DFT results

With HSE06, we obtain for a dangling bond on an N atom bonded to two Si and one Ga, near Si3N4/polar-Al0.25Ga0.75N interfaces (amorphous Si3N4 on Al0.25Ga0.75N(0001) (metal polarity), interface 1, 1.3 Å into the Si3N4) (remark: one site in one model; shallow levels aren't counted; the carrier is trapped on other atoms nearby) a charge state with minimum formation energy at the Al0.25Ga0.75N VBM of 1 e and a stable defect charge state at EF = EC of Al0.25Ga0.75N of -1 e.